compound  space group  system  theory  remark  result
Au  Fm-3m  interstitial Cl  r²SCAN + defect scattering theory  -  residual resistivity increase per at.% of defects, dilute limit 7.24 μΩ cm per at.%
TiSi2  Fddd  off-center N on Si's site, with a the shortest axis and c the longest  r²SCAN + defect scattering theory  not checked against measurements  direction-averaged residual resistivity per atomic percent in the dilute limit 28.3 μΩ cm per at.%; a-axis residual resistivity per atomic percent in the dilute limit 23.4 μΩ cm per at.%; specific residual resistivity along the b axis (dilute limit) 27.1 μΩ cm per at.%; dilute-limit defect resistivity per at.% for current along c 34.3 μΩ cm per at.%
CuAl  C2/m, #12  Al vacancy defect, the 2d Al site, cell with β = 125°  LAK + defect scattering theory  not checked against measurements  direction-averaged residual resistivity per atomic percent in the dilute limit 8.34 μΩ cm per at.%
CoSi2  Fm-3m  interstitial O  PBEsol + defect scattering theory  not checked against measurements  residual resistivity increase per at.% of defects, dilute limit 8.26 μΩ cm per at.%
MoSi2  I4/mmm  Zn on Mo's site  r²SCAN + defect scattering theory  not checked against measurements; only the initial slope, as a whole at.% may add far less; may not be converged with the cell's size  direction-averaged residual resistivity per atomic percent in the dilute limit 150 μΩ cm per at.%; a-axis residual resistivity per atomic percent in the dilute limit 210 μΩ cm per at.%; dilute-limit defect resistivity per at.% for current along c 29.1 μΩ cm per at.%
tantalum disilicide (TaSi$_{2}$)  P6$_{2}$22, #180  Pt incorporated on the Ta sublattice  LAK + defect scattering theory  not checked against measurements  direction-averaged residual resistivity per atomic percent in the dilute limit 83.1 μΩ cm per at.%
scandium trialuminide (Al$_{3}$Sc)  Pm$\bar{3}$m, #221  Zn incorporated on the Al sublattice  PBEsol + defect scattering theory  not checked against measurements  residual resistivity increase per at.% of defects, dilute limit 1.16 μΩ cm per at.%
hafnium disilicide (HfSi$_{2}$)  Cmcm, #63  native Si interstitial  LAK + defect scattering theory  not checked against measurements; another form has nearly the same energy  direction-averaged residual resistivity per atomic percent in the dilute limit 57.1 μΩ cm per at.%